First-principles data

Crystal & Symmetry & System & Theory & Remark & Result \\
\hline
CuNiTi4 & No. 123 & Mn-on-Ni substitution (Mn(Ni)), 1 in every 4 substituted & PBEsol & - & density of states within about 0.4 eV of the Fermi level 0.847 states/eV per atom \\
Be2MgP2 & No. 164 & - & WC & - & computed band gap 1.05 eV \\
Ta2Ge & No. 62 & - & r2SCAN & - & density of states within about 0.4 eV of the Fermi level 0.346 states/eV per atom \\
Pt3VS8 & No. 164 & - & vdW-DF-cx & - & density of states within about 0.4 eV of the Fermi level 0.274 states/eV per atom; spin polarisation near the Fermi level 64.86 %; largest spin moment on one atom 1.206 μB \\
IrMn2Hf3 & No. 123 & (101)-oriented surface, 12.0 Å thick film & HSE06 & - & net moment 0.40 μB/atom \\
CaBa & No. 166 & Sr-on-Ca substitution (Sr(Ca)), 1 in every 16 substituted & rev-vdW-DF2 & - & density of states within about 0.4 eV of the Fermi level 1.357 states/eV per atom \\
SnGeSe4 & No. 112 & (101)-oriented surface, 15.1 Å thick film & r²SCAN+D3(BJ) & - & surface energy 0.40 J/m2 \\
Cu3Co3Ta2 & No. 8 & - & PET-OMat-S (machine-learned potential) & without LO-TO splitting & top optical phonon 246 cm-1 \\
PbCs2SbH & No. 11 & - & PBEsol & - & energy of formation -0.31 eV/atom \\
Rh2BaB2 & No. 139 & (101)-oriented surface, 7.3 Å thick film & r2SCAN & - & mean distance to the nearest neighbour 2.289 Å; distance between the film's outermost nuclei 5.763 Å; shortest distance between two atoms 2.028 Å \\
AuNb & No. 67 & W-on-Nb substitution (W(Nb)), 1 in every 16 substituted & r2SCAN & - & density of states within about 0.4 eV of the Fermi level 0.603 states/eV per atom \\
SnGe6Se3S2Te2 & Imm2 & - & r2SCAN & doubtful: the cell and its end members may not have kept one structure & energy of mixing from SnGe6Se5Te2 and SnGe6S5Te2 in the Imm2 structure 1.712 meV/atom \\
β-RbCrCl3 & C2/m & (110) surface, 12.0 Å film & HSE06 & not the ground state & net moment 0.80 μB/atom \\
A15 Nb3Te & - & - & optB86b-vdW & - & density of states within about 0.4 eV of the Fermi level 0.526 states/eV per atom \\
Ga5IrSc3 & No. 189 & (10-10)-oriented surface, 11.4 Å thick film & HSE06 & - & computed band gap 0.00 eV \\
Co4Pd3Ni3 & P3m1 & In substituting for Pd (site 1 of 3), 8.33% In & PBEsol & - & lattice constant a 2.591 Å; lattice constant c 20.63 Å; mean distance from the doped site to its 12 nearest neighbours 2.643 Å; change in volume per atom 0.985 % \\